Calculated properties

Nb2Pd3Ag (P4mm) by rMS-RPBEl → density of states within about 0.2 eV of the Fermi energy 0.639 states/eV per atom
orthorhombic TaCo (No. 62) by vdW-DF-C09 → density of states within about 0.2 eV of the Fermi energy 0.650 states/eV per atom
orthorhombic BeMn4Se3Te2 (No. 44) by PBEsol (remark: not the ground state) → density of states within about 0.2 eV of the Fermi energy 0.425 states/eV per atom, spin polarisation near the Fermi level -50.80 %, maximum site-projected spin moment 4.290 Bohr magnetons
SnPb6Si (Amm2) by PBEsol → density of states within about 0.2 eV of the Fermi energy 0.498 states/eV per atom
tetragonal Ba2RuPbS6 (No. 123), under 4 GPa pressure by WC → density of states within about 0.2 eV of the Fermi energy 0.593 states/eV per atom, maximum site-projected spin moment 1.718 Bohr magnetons
IrMn8 (I4/mmm), on the lattice of IrNi8 by HSE06 → density of states within about 0.2 eV of the Fermi energy 0.756 states/eV per atom
orthorhombic In3Al2N3Sb2 (No. 44) by AM05 → density of states within about 0.2 eV of the Fermi energy 0.185 states/eV per atom
tetragonal Zr5WZn2 (No. 139), -2% biaxial strain parallel to (110) by PBEsol → density of states within about 0.2 eV of the Fermi energy 1.064 states/eV per atom, E(ε) − E(0) 4.200 meV/atom, avg. in-plane stress (+ = tension) -1.842 GPa
orthorhombic Hf3FeCu (No. 69) by PBEsol → density of states within about 0.2 eV of the Fermi energy 0.899 states/eV per atom
tetragonal TiCu5As (No. 123) by PBEsol → density of states within about 0.2 eV of the Fermi energy 0.695 states/eV per atom
tetragonal ZrAu4 (No. 87), +2% biaxial strain parallel to (001) by MS-B86bl → density of states within about 0.2 eV of the Fermi energy 0.311 states/eV per atom
orthorhombic TaSi (No. 65) by optB88-vdW → density of states within about 0.2 eV of the Fermi energy 0.432 states/eV per atom, average Fermi velocity 8.004 10⁵ m/s
tetragonal Ba2CaTcO6 (No. 87) by r2SCAN → density of states within about 0.2 eV of the Fermi energy 0.560 states/eV per atom
ScPtAuCu (Pmmm) by MS1 → density of states within about 0.2 eV of the Fermi energy 0.499 states/eV per atom, average Fermi velocity 4.861 10⁵ m/s
cubic WIrCoCu (No. 216), under 4 GPa pressure by LDA → density of states within about 0.2 eV of the Fermi energy 0.753 states/eV per atom, average Fermi velocity 2.446 10⁵ m/s, spin polarisation near the Fermi level 20.16 %, maximum site-projected spin moment 0.773 Bohr magnetons
hexagonal Co4PdRu3 (No. 187) by PBEsol+SOC (remark: not the ground state) → density of states within about 0.2 eV of the Fermi energy 1.227 states/eV per atom, maximum site-projected spin moment 1.502 Bohr magnetons, largest orbital moment magnitude on any atom 0.075 Bohr magnetons
orthorhombic MoPt2 (No. 71), +1% biaxial strain parallel to (010) by r2SCAN+SOC → density of states within about 0.2 eV of the Fermi energy 0.600 states/eV per atom, average Fermi velocity 5.097 10⁵ m/s
WZnAl2 (Pmm2) by SCAN → density of states within about 0.2 eV of the Fermi energy 0.400 states/eV per atom, average Fermi velocity 4.937 10⁵ m/s
W2S3 (P21/m) by PBEsol → density of states within about 0.2 eV of the Fermi energy 0.400 states/eV per atom
tetragonal BaScTi2O6 (No. 123), keeping the BaLaTi2O6 lattice by r2SCAN → density of states within about 0.2 eV of the Fermi energy 0.439 states/eV per atom
tetragonal ZrVNbSb (No. 139) by HSE06 → density of states within about 0.2 eV of the Fermi energy 0.496 states/eV per atom
orthorhombic NiMo5 (No. 65) by r2SCAN+rVV10 → density of states within about 0.2 eV of the Fermi energy 1.171 states/eV per atom
trigonal carbon diselenide (CSe2) (No. 164) by LDA → density of states within about 0.2 eV of the Fermi energy 0.544 states/eV per atom, average Fermi velocity 6.402 10⁵ m/s, energy difference ΔE with respect to the Cmce phase 454.9 meV/atom
rhombohedral PtRu (No. 166) by PBEsol → density of states within about 0.2 eV of the Fermi energy 1.386 states/eV per atom, average Fermi velocity 4.415 10⁵ m/s, polycrystalline shear modulus in the Voigt-Reuss-Hill approximation 161.6 GPa, Young's modulus E in the Hill approximation 414.8 GPa, single-crystal elastic constant C11 532.1 GPa, single-crystal elastic constant C12 236.8 GPa